Simulation summary

With PBE0-D3(BJ) on r²SCAN+rVV10 geometries, we obtain for the reaction Si-OH + H2S → Si-SH + H2O of one molecule with one Si-OH bond in amorphous SiO2 with one OH group to six Si (modelled as Si36O75H6) (at one 1.61 Å bond picked for a low transition state, with the attacked Si bonded to 4 O, and the leaving O to 1 H and 1 Si at an angle of 125° to the bond) (remark: barely checked against measurements; the glass is a bond-switching model; probably about 0.2 eV too low, to judge by coupled cluster on molecules; the highest of 2 saddles) a transition-state energy (relative to the free gas and the empty glass) of 1.24 eV and an activation barrier (from the molecule's lowest state beside the bond) of 1.67 eV.
Calculations on a slab model of the antipolar orthorhombic Pbca ZrO<sub>2</sub> (100) surface (free-standing, 6 cation layers) (hkl in the 10.1 × 5.3 × 5.1 Å cell setting, 2 H<sub>2</sub>O/27 Å² adsorbed on each face) with HSE06 on r²SCAN+rVV10 geometries (remark: the same calculation in r2SCAN+rVV10 missed its lab check; the bare film is only metastable) yield an energy change from the bare film (per H2O taken up, negative if favorable) of -1.495 eV.
Calculations on monoclinic HfO<sub>2</sub> (P21/c) with La at 12.5% of the cation sites filling adjacent cation planes successively, the planes normal to the polar phase's a axis, and vacancies on 3.12% of the O sites compensating the dopant charge (supercell of Hf<sub>28</sub>La<sub>4</sub>O<sub>62</sub>, σ<sub>ij</sub> = 0 for all components) with PBEsol (remark: not checked against measurements) yield a calculated band gap (counting any defect levels) of 3.44 eV.
Calculations on the Ga<sub>In</sub>–O<sub>i</sub> complex in cubic In<sub>2</sub>O<sub>3</sub> (energetically preferred configuration in each charge state) with HSE06 (remark: not checked against measurements) yield a transition level above valence band (+1/0) of 1.11 eV, a pressure coefficient of the transition level's height above the valence band (+1/0) of -11 meV/GPa and a pressure coefficient of the transition level's depth below the conduction band (+1/0) of 48 meV/GPa.
Calculations on an O atom (bonded to 2 In, 1 Ga and 1 Zn; 3.55 Å from the defect) at interstitial H (charge -1; as a hydroxyl; nearest metals In at 2.6 Å, Zn at 2.8 Å, In at 2.8 Å, In at 2.9 Å and In at 3.0 Å) in amorphous In-Ga-Zn oxide (In:Ga:Zn = 3:1:1) with r2SCAN (remark: such values missed their lab check; a learned potential made the glass; it may ionize in a larger cell; metals trap two of the electrons, and in HSE06 such forms are almost never as stable as charge +1; includes a lasting rearrangement of the glass) yield a quadrupole coupling C_Q of ¹⁷O of -2.26 MHz and a field-gradient asymmetry η of 0.45.
Calculations on a loss peak (mostly the O-H stretch of OH bonded to Si) in the infrared difference spectrum (after less before, reacting groups only, field normal to the surface, 20 cm-1 line width) of the step (O)2Hf(NEtMe)2* + H2O → (O)2Hf(NEtMe)(OH)* + HNEtMe (earlier: Hf(NEtMe)4 binds at O-H and loses NEtMe as HNEtMe, then the grafted group loses NEtMe as HNEtMe to another O-H) on amorphous SiO2 with 4.1 OH per nm² (1.5 nm² cell) with r²SCAN+rVV10 (remark: such values missed their lab check in r2SCAN+rVV10; one small patch, and a learned potential made the glass; the product may have lower forms) yield a harmonic wavenumber of 3828 cm-1.
With r2SCAN, we obtain for Mg migration by the vacancy mechanism in Ti2CN [I41/amd] (an ordered alloy, on Ti's site, paired with a vacancy of Ti) (remark: not checked against measurements; activation energies built on it missed their lab check) a migration barrier (in all three dimensions) of 4.34 eV and a top of the highest hop in which the guest moves (above the lowest guest-vacancy pair) of 3.44 eV.
With transition-state theory on PBEsol, we obtain for a single Cr atom adsorbed at the B step edge (triangular microfacet) of Ru(0001) (remark: the same calculation in r2SCAN+rVV10 missed its lab check on barriers; functionals disagree on its spin) a rate per path of descending the step by a hop (25 °C) of 840 s⁻¹, a rate per path of descending the step by a hop (100 °C) of 89000 s⁻¹, a rate per path of descending the step by a hop (250 °C) of 1.8e+07 s⁻¹ and a rate per path of descending the step by a hop (400 °C) of 3.5e+08 s⁻¹.